amorphous InGaZnO4, In atom (bonded to 5 O; to 6 O without the defect; 2.23 Å from the defect) at an O vacancy (charge +2; the missing O was bonded to 2 In and 1 Zn; nearest metals In at 2.2 Å, Ga at 2.4 Å, Zn at 2.7 Å, Ga at 3.0 Å and In at 3.0 Å) by LAK on r²SCAN geometries (remark: such values missed their lab check, which had only other elements; a learned potential made the glass) → ¹¹⁵In NQCC (C_Q) -201 MHz